Within DFT-PBEsol, IrCo2PtSi4 [Pm] is found to have an average of the 6 shortest interatomic distances from the Pt site of 2.469 Å. Within DFT-PBE, monoclinic PtWO4 [P2/c, No. 13] is found to have an average of the 6 shortest interatomic distances from the Pt site of 2.199 Å. monoclinic PtSTe [Cm, No. 8] was studied in DFT-PBEsol, where its average of the 6 shortest interatomic distances from the Pt site equals 2.553 Å. Ni4PtGe3 [Pm] was studied in DFT (LDA), where its average of the 6 shortest interatomic distances from the Pt site equals 2.592 Å. Within r2SCAN+D3(BJ), MoPtS3Se [Pm] is found to have an average of the 6 shortest interatomic distances from the Pt site of 2.524 Å. Within DFT-PBE, monoclinic PdPtSi2 [P21/m, No. 11] is found to have an average of the 6 shortest interatomic distances from the Pt site of 2.525 Å. Within DFT-PBE, monoclinic Na2PtVO4 [C2/m, No. 12] is found to have an average of the 6 shortest interatomic distances from the Pt site of 2.672 Å.